Computed values

Calculations on a complex of an Al-on-Si substitution and a Hf-on-Si substitution in α-quartz silica [P3221] (charge 0, spin 1/2, about C1 symmetry, nucleus: Si with 4 O at 1.60 to 1.62 Å, 4.75 Å from the atom with the most spin) with PBEsol on HSE06 geometries (remark: HSE06, which gave the structure, may spread the hole too far) yield a spin-up minus spin-down electron count in the atom's Voronoi cell of 0.000 electrons. With r2SCAN on HSE06 geometries, we obtain for a Co-on-Ti substitution in tetragonal strontium titanate (charge -1, spin 2, about C1 symmetry, nucleus: Co with 6 O at 1.85 to 2.03 Å, part of the defect and with the most spin) (remark: the ground state is unsure; some of the distortion may be the host's own) a spin-up minus spin-down electron count in the atom's Voronoi cell of 3.048 electrons. With r2SCAN on HSE06 geometries, we obtain for a complex of a Mg-on-Hf substitution and a Si-on-Hf substitution in HZO [Pc] (polar orthorhombic phase, Hf and Zr in alternate (001) planes, charge -1, spin 1/2, about C1 symmetry, nucleus: Hf with 7 O at 2.08 to 2.22 Å, 3.51 Å from the atom with the most spin) (remark: this charge is never the stable one) a spin-up minus spin-down electron count in the atom's Voronoi cell of -0.002 electrons. With DD-PBE0 on HSE06 geometries, we obtain for a complex of an O-on-As substitution and a Si-on-As substitution in cubic gallium arsenide (charge -1, spin 1/2, about C1 symmetry, nucleus: Ga with 4 As at 2.45 to 2.46 Å, 4.05 Å from the atom with the most spin, the lower in isotropic coupling's size of 2 such) (remark: this charge is never the stable one) a spin-up minus spin-down electron count in the atom's Voronoi cell of 0.024 electrons.